lanthanum lutetium boride LaLuB12 (space group Fm-3m) | PBEsol (remark: doubtful: the cell and its end members may not have kept one structure) | mixing enthalpy with respect to Pm-3m LuB6 and Pm-3m LaB6 2.768 meV atom⁻¹